Calculated properties

According to LDA, platinum disulfide (PtS2) [P-3m1, No. 164] (+2% biaxial strain in the (0001) plane, other dimensions held) has an energy relative to the unstrained cell of 13.17 meV/atom and a mean in-plane stress, positive in tension of 6.182 GPa.

At the GFN1-xTB (tight binding) level, ordered Sn0.2Si0.8 [R3m, No. 160] (-2.4% biaxial strain in the (0001) plane) shows an energy relative to the unstrained cell of 12.37 meV/atom and a mean in-plane stress, positive in tension of -3.478 GPa.

At the PBE level, LiScCoH5 [P4/nmm, No. 129] (+3% biaxial strain in the (001) plane, other dimensions held) shows an energy relative to the unstrained cell of 6.030 meV/atom and a mean in-plane stress, positive in tension of 3.933 GPa.

According to SevenNet-l3i5 (machine-learned potential), a sheet of AuBr (-1% biaxial strain in its plane) (remark: doubtful: it relaxed to a cell whose proportions differ from the given one's by over 8%) has an energy relative to the unstrained cell of 0.546 meV/atom and a mean in-plane stress, positive in tension of -0.187 N/m.

According to MACE-MPA-0 (machine-learned potential), Pd3Ni5Si8 [Pm, No. 6] (-1.5% biaxial strain in the (010) plane) has an energy relative to the unstrained cell of 2.552 meV/atom and a mean in-plane stress, positive in tension of -2.000 GPa.

According to PET-OMat-S (machine-learned potential), MoRu9 [P-6m2, No. 187] (-1.5% biaxial strain in the (0001) plane, other dimensions held) has an energy relative to the unstrained cell of 14.09 meV/atom and a mean in-plane stress, positive in tension of -11.22 GPa.

At the r2SCAN level, silica (SiO2) [P6522, No. 179] (+1.5% uniaxial strain along [0001]) shows an energy relative to the unstrained cell of 1.203 meV/atom and a uniaxial stress, positive in tension of 1.458 GPa.

At the LDA level, ZrSnHf2Si2O12 [C2] (-2% uniaxial strain along [010]) shows an energy relative to the unstrained cell of 1.022 meV/atom and a uniaxial stress, positive in tension of -0.756 GPa.

At the PBEsol level, SrHfO3 [Imma] (+1% uniaxial strain along [100]) shows an energy relative to the unstrained cell of 0.937 meV/atom and a uniaxial stress, positive in tension of 2.420 GPa.

According to PET-OMAD-S (machine-learned potential), stannite Cu2ZnGeSe4 [I-42m] (-1.5% biaxial strain in the (001) plane) has an energy relative to the unstrained cell of 2.369 meV/atom and a mean in-plane stress, positive in tension of -1.188 GPa.

According to PBE, rock-salt zinc oxide [Fm-3m, No. 225] (+1.5% shear strain between [110] and [001]) has an energy relative to the unstrained cell of 0.579 meV/atom and a shear stress of 1.224 GPa.

At the MACE-MPA-0 (machine-learned potential) level, a sheet of AsSbSeTe2 (+1.5% biaxial strain in its plane) shows an energy relative to the unstrained cell of 2.972 meV/atom and a mean in-plane stress, positive in tension of 1.041 N/m.